When AgScSe2 [I41/amd] (+1% uniaxial strain along [110]) is calculated with MACE-MPA-0 (machine-learned potential), the volume per atom is 22.8 Å³/atom.